Computed values

beta-N4Si3 (space group P63/m), starting from the P63 structure by PBEsol => arithmetic mean of the Voigt and Reuss shear moduli 118.4 GPa, polycrystalline Young's modulus (Hill) 305.5 GPa, elastic stiffness coefficient c11 409.6 GPa, elastic stiffness coefficient c12 191.5 GPa, elastic stiffness coefficient c13 113.2 GPa [measured: shear modulus 122 GPa (β), Young's modulus 314 GPa (ceramic, hot-pressed, 97% N4Si3 with additives), C11 433 GPa (β, single crystal), C12 195 GPa (β, single crystal), C13 120 GPa (β, single crystal, single-crystal grains in sintered ceramic)]
Au3Bi3In2Sn (space group P3m1) by SevenNet-0 (machine-learned potential) => arithmetic mean of the Voigt and Reuss shear moduli 7.24 GPa, polycrystalline Young's modulus (Hill) 20.77 GPa, elastic stiffness coefficient c11 62.86 GPa, elastic stiffness coefficient c12 48.36 GPa, elastic stiffness coefficient c13 49.20 GPa, elastic stiffness coefficient c33 59.90 GPa
TaSi3C4 (space group P3m1) by PET-OMAD-S (machine-learned potential) => arithmetic mean of the Voigt and Reuss shear moduli 122.9 GPa, polycrystalline Young's modulus (Hill) 308.5 GPa, elastic stiffness coefficient c11 414.4 GPa, elastic stiffness coefficient c12 102.5 GPa, elastic stiffness coefficient c13 96.07 GPa, elastic stiffness coefficient c33 472.1 GPa
AlCdGa3MgSe8 (space group R3m) by MACE-MPA-0 (machine-learned potential) => arithmetic mean of the Voigt and Reuss shear moduli 19.84 GPa, polycrystalline Young's modulus (Hill) 53.63 GPa, elastic stiffness coefficient c11 99.77 GPa, elastic stiffness coefficient c12 46.37 GPa, elastic stiffness coefficient c13 36.13 GPa, elastic stiffness coefficient c33 105.9 GPa
BaMgSe2 (space group R-3m) by MACE-MPA-0 (machine-learned potential) => arithmetic mean of the Voigt and Reuss shear moduli 18.65 GPa, polycrystalline Young's modulus (Hill) 49.50 GPa, elastic stiffness coefficient c11 67.78 GPa, elastic stiffness coefficient c12 41.34 GPa, elastic stiffness coefficient c13 32.07 GPa, elastic stiffness coefficient c33 83.43 GPa
CdPt3 (space group Pm-3m) by PET-MAD-S 1.6 (machine-learned potential) => arithmetic mean of the Voigt and Reuss shear moduli 51.55 GPa, polycrystalline Young's modulus (Hill) 141.2 GPa, elastic stiffness coefficient c11 225.2 GPa, elastic stiffness coefficient c12 157.9 GPa, elastic stiffness coefficient c44 68.60 GPa, Voigt-Reuss-Hill Poisson ratio ν_VRH 0.369
C4MoTa2W (space group Amm2) by PET-OMat-S (machine-learned potential) => arithmetic mean of the Voigt and Reuss shear moduli 186.8 GPa, polycrystalline Young's modulus (Hill) 468.0 GPa, Voigt-Reuss-Hill Poisson ratio ν_VRH 0.253, vL (polycrystal) 6.587 km s⁻¹, isotropic aggregate VS 3.789 km s⁻¹, elastic Debye temperature θD 563.3 K
cubic Li3Sb by SevenNet-0 (machine-learned potential) => arithmetic mean of the Voigt and Reuss shear moduli 14.97 GPa, polycrystalline Young's modulus (Hill) 39.79 GPa, elastic stiffness coefficient c11 46.06 GPa, elastic stiffness coefficient c12 35.14 GPa, elastic stiffness coefficient c44 28.58 GPa
rock-salt OZn by PBEsol => arithmetic mean of the Voigt and Reuss shear moduli 69.27 GPa, polycrystalline Young's modulus (Hill) 185.0 GPa, elastic stiffness coefficient c12 151.9 GPa, elastic stiffness coefficient c44 83.10 GPa, Voigt-Reuss-Hill Poisson ratio ν_VRH 0.335 [measured: OZn (P63mc): Young's modulus 123.5 GPa (bulk reference value, conventional grain size), Poisson's ratio 0.35; OZn (hexagonal, P63mc): shear modulus 45 GPa (polycrystal, 293 K)]
AsB4PSb2 (space group P3m1) by PET-MAD-S 1.6 (machine-learned potential) => arithmetic mean of the Voigt and Reuss shear moduli 101.6 GPa, polycrystalline Young's modulus (Hill) 240.9 GPa, elastic stiffness coefficient c11 270.6 GPa, elastic stiffness coefficient c12 69.43 GPa, elastic stiffness coefficient c13 33.14 GPa, elastic stiffness coefficient c33 336.7 GPa
InSi2TaO8 (space group I-4m2) by SevenNet-0 (machine-learned potential) => arithmetic mean of the Voigt and Reuss shear moduli 81.91 GPa, polycrystalline Young's modulus (Hill) 218.0 GPa, elastic stiffness coefficient c11 374.6 GPa, elastic stiffness coefficient c12 88.55 GPa, elastic stiffness coefficient c13 151.8 GPa, elastic stiffness coefficient c33 417.1 GPa
Nb3P4Ta (space group Pmm2) by PBE (remark: doubtful) => arithmetic mean of the Voigt and Reuss shear moduli 93.50 GPa, polycrystalline Young's modulus (Hill) 241.3 GPa, Voigt-Reuss-Hill Poisson ratio ν_VRH 0.290, vL (polycrystal) 6.462 km s⁻¹, isotropic aggregate VS 3.513 km s⁻¹, elastic Debye temperature θD 463.2 K
CGeSn2 (space group P-4m2) by MACE-MPA-0 (machine-learned potential) => arithmetic mean of the Voigt and Reuss shear moduli 26.68 GPa, polycrystalline Young's modulus (Hill) 71.80 GPa, elastic stiffness coefficient c11 113.7 GPa, elastic stiffness coefficient c12 46.03 GPa, elastic stiffness coefficient c13 67.53 GPa, elastic stiffness coefficient c33 112.0 GPa
Si3Sn (space group Fmm2), in the GeSi3 lattice by PET-OMat-S (machine-learned potential) => arithmetic mean of the Voigt and Reuss shear moduli 26.25 GPa, polycrystalline Young's modulus (Hill) 72.69 GPa
wurtzite AlP (space group P63mc) by r²SCAN => arithmetic mean of the Voigt and Reuss shear moduli 50.62 GPa, polycrystalline Young's modulus (Hill) 128.1 GPa, energy relative to zinc blende 4.88 meV per atom, Voigt-Reuss-Hill Poisson ratio ν_VRH 0.265, Vickers hardness predicted by an empirical model 7.643 GPa [measured: AlP (zincblende, F-43m): Knoop hardness 500 kgf/mm², or 4.9 GPa]
Al3B3N5P (space group P3m1) by PET-OMat-S (machine-learned potential) => arithmetic mean of the Voigt and Reuss shear moduli 92.58 GPa, polycrystalline Young's modulus (Hill) 242.3 GPa, elastic stiffness coefficient c11 321.3 GPa, elastic stiffness coefficient c12 184.6 GPa, elastic stiffness coefficient c13 85.81 GPa, elastic stiffness coefficient c33 561.9 GPa
CrMoC (space group P3m1) by SevenNet-l3i5 (machine-learned potential) => arithmetic mean of the Voigt and Reuss shear moduli 74.81 GPa, polycrystalline Young's modulus (Hill) 205.6 GPa, elastic stiffness coefficient c11 386.4 GPa, elastic stiffness coefficient c12 212.2 GPa, elastic stiffness coefficient c13 217.3 GPa, elastic stiffness coefficient c33 380.4 GPa
Li2Se2V (space group P-4m2) by PET-OMat-S (machine-learned potential) => arithmetic mean of the Voigt and Reuss shear moduli 11.08 GPa, polycrystalline Young's modulus (Hill) 29.53 GPa, elastic stiffness coefficient c11 45.79 GPa, elastic stiffness coefficient c12 29.83 GPa, elastic stiffness coefficient c13 19.61 GPa, elastic stiffness coefficient c33 38.56 GPa
Al2NP (space group P3m1) by PBE (remark: doubtful) => arithmetic mean of the Voigt and Reuss shear moduli 53.79 GPa, polycrystalline Young's modulus (Hill) 139.0 GPa, elastic stiffness coefficient c11 175.6 GPa, elastic stiffness coefficient c12 76.97 GPa, elastic stiffness coefficient c13 66.89 GPa, elastic stiffness coefficient c33 235.9 GPa
Al2LaNi (space group Cmmm) by SevenNet-l3i5 (machine-learned potential) => arithmetic mean of the Voigt and Reuss shear moduli 32.18 GPa, polycrystalline Young's modulus (Hill) 85.02 GPa
AgCuSnBi (space group P3m1) by PET-OMat-S (machine-learned potential) => arithmetic mean of the Voigt and Reuss shear moduli 14.05 GPa, polycrystalline Young's modulus (Hill) 38.83 GPa, elastic stiffness coefficient c11 76.00 GPa, elastic stiffness coefficient c12 50.91 GPa, elastic stiffness coefficient c13 42.11 GPa, elastic stiffness coefficient c33 73.13 GPa
HfO8Zr3 (space group Pmm2) by PBE => arithmetic mean of the Voigt and Reuss shear moduli 43.01 GPa, polycrystalline Young's modulus (Hill) 118.8 GPa
GeNi3PtSi3 (space group Pm) by PET-OMat-S (machine-learned potential) => arithmetic mean of the Voigt and Reuss shear moduli 62.64 GPa, polycrystalline Young's modulus (Hill) 165.7 GPa
C3Ge2Sn (space group Imm2) by PET-MAD-S 1.6 (machine-learned potential) => arithmetic mean of the Voigt and Reuss shear moduli 126.0 GPa, polycrystalline Young's modulus (Hill) 300.5 GPa, Voigt-Reuss-Hill Poisson ratio ν_VRH 0.193, Vickers hardness predicted by an empirical model 19.02 GPa, vL (polycrystal) 7.266 km s⁻¹, isotropic aggregate VS 4.482 km s⁻¹
O6SnSr2Zr (space group Amm2) by MACE-MPA-0 (machine-learned potential) => arithmetic mean of the Voigt and Reuss shear moduli 49.91 GPa, polycrystalline Young's modulus (Hill) 133.2 GPa, Voigt-Reuss-Hill Poisson ratio ν_VRH 0.335, vL (polycrystal) 6.003 km s⁻¹, isotropic aggregate VS 2.993 km s⁻¹, elastic Debye temperature θD 411.5 K
CsO6Se2 (space group Fd-3m) by MACE-MPA-0 (machine-learned potential) => arithmetic mean of the Voigt and Reuss shear moduli 66.60 GPa, polycrystalline Young's modulus (Hill) 163.3 GPa, elastic stiffness coefficient c11 190.1 GPa, elastic stiffness coefficient c12 55.43 GPa, elastic stiffness coefficient c13 52.46 GPa, elastic stiffness coefficient c33 193.1 GPa
Al5Co2Pt3 (space group C2/m) by PET-OMat-S (machine-learned potential) => arithmetic mean of the Voigt and Reuss shear moduli 57.98 GPa, polycrystalline Young's modulus (Hill) 156.2 GPa, Voigt-Reuss-Hill Poisson ratio ν_VRH 0.347, vL (polycrystal) 4.907 km s⁻¹, isotropic aggregate VS 2.377 km s⁻¹, elastic Debye temperature θD 333.5 K
AsIn3Sb2 (space group P3m1) by PBE+D3(BJ) (remark: doubtful) => arithmetic mean of the Voigt and Reuss shear moduli 20.55 GPa, polycrystalline Young's modulus (Hill) 53.40 GPa, elastic stiffness coefficient c11 76.33 GPa, elastic stiffness coefficient c12 30.54 GPa, elastic stiffness coefficient c13 25.71 GPa, elastic stiffness coefficient c33 82.74 GPa
InN3Sc2 (space group P4/mmm) by r²SCAN => arithmetic mean of the Voigt and Reuss shear moduli 137.7 GPa, polycrystalline Young's modulus (Hill) 336.7 GPa, elastic stiffness coefficient c11 411.6 GPa, elastic stiffness coefficient c12 78.29 GPa, elastic stiffness coefficient c13 126.5 GPa
GeSSe (space group P3m1) by PET-MAD-S 1.6+D3(BJ) (machine-learned potential) => arithmetic mean of the Voigt and Reuss shear moduli 19.92 GPa, polycrystalline Young's modulus (Hill) 51.38 GPa, elastic stiffness coefficient c11 128.9 GPa, elastic stiffness coefficient c12 57.19 GPa, elastic stiffness coefficient c13 12.18 GPa, elastic stiffness coefficient c33 36.22 GPa
Cd3Te4Zn (space group P-43m) by WC => arithmetic mean of the Voigt and Reuss shear moduli 13.33 GPa, polycrystalline Young's modulus (Hill) 36.41 GPa, elastic stiffness coefficient c11 56.71 GPa, elastic stiffness coefficient c12 39.62 GPa, elastic stiffness coefficient c44 17.95 GPa
Au4GeIn (space group R3) by PET-OMAD-S (machine-learned potential) => arithmetic mean of the Voigt and Reuss shear moduli 13.80 GPa, polycrystalline Young's modulus (Hill) 39.84 GPa, elastic stiffness coefficient c11 121.0 GPa, elastic stiffness coefficient c12 109.3 GPa, elastic stiffness coefficient c13 114.9 GPa, elastic stiffness coefficient c33 170.0 GPa